{"formula": "Al4Se3S", "sg": "P3m1", "xc": "PBE+rVV10L", "remark": "doubtful: it includes the strain energy of another functional's geometry", "ΔHf [eV atom⁻¹]": -0.73}
{"formula": "Nb2S5", "sg": "I4/mmm", "xc": "DFT-PBE", "ΔHf [eV atom⁻¹]": -0.54}
{"formula": "HfSnO4", "sg": "R-3m", "xc": "vdW-DF", "remark": "doubtful: it includes the strain energy of another functional's geometry", "ΔHf [eV atom⁻¹]": -2.46}
{"formula": "In2AlP2As", "sg": "P3m1", "xc": "DFT-PBE", "ΔHf [eV atom⁻¹]": -0.32}
{"formula": "MoReSe4", "sg": "P-6m2", "xc": "optB88-vdW", "remark": "doubtful: it includes the strain energy of another functional's geometry", "ΔHf [eV atom⁻¹]": -0.35}
{"formula": "CsCl-type AgGd", "xc": "DFT (LDA)", "ΔHf [eV atom⁻¹]": -0.32}
{"formula": "TaNbMoP3", "sg": "P3m1", "xc": "DFT-r2SCAN", "remark": "doubtful: it includes the strain energy of another functional's geometry", "ΔHf [eV atom⁻¹]": -0.91}
{"formula": "CsInMoS4", "sg": "F-43m", "xc": "DFT-PBEsol", "ΔHf [eV atom⁻¹]": -0.43}
{"formula": "Ni4MnAg3", "sg": "I4/mmm", "xc": "DFT-PBEsol", "remark": "doubtful: it includes the strain energy of another functional's geometry", "ΔHf [eV atom⁻¹]": 0.24}
{"formula": "LaTaO4 (lanthanum tantalate)", "sg": "Pmn21", "xc": "DFT-PBEsol", "ΔHf [eV atom⁻¹]": -3.08}
{"formula": "WTiS2Te2", "sg": "P-6m2", "xc": "DFT-r2SCAN", "remark": "doubtful: it includes the strain energy of another functional's geometry", "ΔHf [eV atom⁻¹]": -0.67}
{"formula": "HfTa2W4N7", "sg": "C2/m", "xc": "SevenNet-0 (machine-learned potential)", "ΔHf [eV atom⁻¹]": -0.66}